Simulation summary

| crystal | case | theory | remark | result |
|---|---|---|---|---|
| Si-N bond-breaking reaction in wet etching of silicon nitride by aqueous HF plus H$_{3}$O⁺ (cluster model Si(NH$_{2}$)$_{2}$F-NHSiH$_{3}$) | 3 additional explicit water molecules, 1 M preassociated etchant, associative pathway | LC-ωPBE-D3(BJ)/SMD//B3LYP-D4 | this method missed its lab check; the change with temperature is unreliable; probably overstates the barrier, as another protonated group would leave first; ωB97M-V's Si-N barriers are far below those from measured etch rates | log10(k$_{Eyring}$/s⁻¹) per bond at 80 °C with 1 mol/L pre-associated etchant 8.0 |
| alpha-GaN | Sn substitutional on Ga, most stable configuration of each charge state | HSE06 | not checked against measurements | ΔV$_{rel}$ (q = +1, E$_{F}$ = E$_{V}$) 6.7 Å^3; relaxation volume at charge +1, Fermi level at the bottom of the conduction band 12.8 Å^3; gradient of formation energy against tensile biaxial strain, (001) plane, charge +1, p-type limit (E$_{F}$ at VBM) -156 meV/%; dE^f/dε under [100] uniaxial tension, charge state +1, E$_{F}$ = E$_{V}$ -53 meV/% |
| COH adsorbed on Rh(111) precovered with 6.0 O per nm² | 1.01 nm² cell | RPBE//rev-vdW-DF2 | the same calculation in rev-vdW-DF2 missed its lab check on clean surfaces | formation energy w.r.t. CH$_{4}$(g) + H$_{2}$O(g) + H$_{2}$(g) 1.70 eV; change in adsorption energy relative to the clean surface (positive = weaker binding) 0.21 eV |
| Zn/Hf co-substituted wurtzite AlN with cation-site fractions of 16.7% Zn and 16.7% Hf | (0001) layer biaxially strained by +2%, one Al$_{32}$Zn$_{8}$Hf$_{8}$N$_{48}$ quasirandom cell, no configurational averaging | LDA | not checked against measurements | static relative permittivity ε$_{r}$ normal to c at constant strain 10.18; c-axis static dielectric constant, strain-clamped 15.00 |
| L12 Al3Li(111) roughened by a half-monolayer strip of its own atoms between two straight steps | steps about 14.7 Å apart, 166 Å² surface cell | r2SCAN + Boltzmann transport | this method missed its lab check on pure metals | diffuse scattering fraction 1 - p (0 for specular scattering) 0.763; thickness-normalized surface resistivity contribution, Δρ·t per surface, thick film, current-direction average 11.04 μΩ cm nm; surface-induced resistivity increment times thickness, Δρ$_{s}$·d, per surface (thick film, step-parallel transport along [10-1]) 10.41 μΩ cm nm; thick-film resistivity increase times thickness per surface for current along [1-21], perpendicular to the steps 11.66 μΩ cm nm |
| Hf(NMe2)4 adsorbed on chlorinated rutile TiO2(110), with 2.6 terminal Cl and 2.6 bridging Cl per nm² | coverage 0.87 per nm², reacted: its Hf on 2 Cl and 1 O, rearranged, and in the adsorbate 1 Hf-N bond opened and 1 N-N bond formed | rev-vdW-DF2//r2SCAN+rVV10 | not checked against measurements; electrons probably enter the slab's conduction band, so it's sensitive to the cell and method; depends on the slab's thickness; other products may be lower | E$_{ads}$ for reactive adsorption from the gas phase (negative if exothermic) -1.89 eV |
| amorphous In-Ga oxide (In:Ga = 1:1) | Ga atom (bonded to 4 O; 1.81 Å from the defect) at an O vacancy (charge 0; the missing O was bonded to 3 In and 1 Ga; nearest metals Ga at 1.8 Å, In at 1.8 Å, In at 2.2 Å, In at 2.5 Å and Ga at 3.3 Å) | r2SCAN | such values missed their lab check; a learned potential made the glass | ⁷¹Ga quadrupole coupling C_Q (eQV_zz/h) -11.6 MHz; quadrupolar asymmetry 0.70 |
| monolayer of MoS2 | one impact of a neutral 5 eV H atom, incident along the normal, aimed at a point 0.1 Å from the highest Mo atom, on a line that passes 1.77 Å from S at the top and 1.80 Å from S at the top, slab at 0 K, at the moment of the greatest force on the projectile | RPBE on r2SCAN geometries | not checked against measurements; one trajectory, not a mean | potential energy relative to the slab at rest and the projectile at infinity 5.14 eV |